Calculated properties

Calculations on As2Be2Ge2PSb in #5 with r2SCAN yield a transverse wave speed cT in a polycrystalline solid of 3.434 km s⁻¹ and a θD from the mean sound velocity of 412.5 K. With WC, we obtain for the (100) surface of Sc3NiC4 in Immm (8.5 Å film) an E_vac − EF of 3.3 eV. With r2SCAN+SOC, we obtain for substitutional bismuth on the copper site (site 1 of 2) in Cu2S4SnZn in #82 (1 in every 10 substituted) a theoretical width of the largest electronic gap close to EF of 0.436 eV and a theoretical E_LUMO − E_HOMO of 0.000 eV. Calculations on a neutral missing zinc atom (site 2 of 2) in MgO8Si2Zn3 in #5 (28-site supercell, all Δμ = 0 relative to the elemental phases) with revTPSS (remark: doubtful: it includes the strain energy of another functional's geometry) yield a formation enthalpy of 6.4 eV. Calculations on the (010) surface of La2AgCu in Pmn21 (15.0 Å film) with PET-MAD-S 1.6 (machine-learned potential) yield a γ_surf of 1.0 J m⁻². Calculations on substitutional carbon on the nitrogen site in AlN2Zr3 in #194 (1 in every 12 substituted) with LDA (remark: doubtful: it includes the strain energy of another functional's geometry) yield a substitution energy of 2.4 eV. Calculations on RhSi2Ti2 in #127 with vdW-DF3-opt1 yield an electronic DOS in a window of about ±0.2 eV centered on the Fermi energy of 0.575 states/eV per atom. With LDA, we obtain for the (110) surface of L10 CoNi in P4/mmm (6.9 Å film) (remark: doubtful: it includes the strain energy of another functional's geometry) a γ_surf of 3.0 J m⁻². With MACE-MPA-0 (machine-learned potential), we obtain for I12KRb3Sn2 in #1 a transverse wave speed cT in a polycrystalline solid of 0.745 km s⁻¹ and a θD from the mean sound velocity of 69.84 K. With EAM (force field), we obtain for WMoPt4 in P4/mmm an arithmetic mean of the Voigt and Reuss shear moduli of 38.31 GPa, an isotropic Young's modulus in the Voigt–Reuss–Hill (VRH) scheme of 108.0 GPa, a C11 of 261.0 GPa, a C12 of 144.6 GPa, a C13 of 187.1 GPa and a C33 of 218.8 GPa. With r2SCAN+D3(BJ), we obtain for substitutional scandium on the yttrium site in Ga12PdY4 in #229 (25% Sc substitution) an electronic DOS in a window of about ±0.4 eV centered on the Fermi energy of 0.249 states/eV per atom. With HISS, we obtain for the (001) surface of PdSbZr in #62 (d_slab = 15.8 Å) an electronic DOS in a window of about ±0.2 eV centered on the Fermi energy of 0.400 states/eV per atom.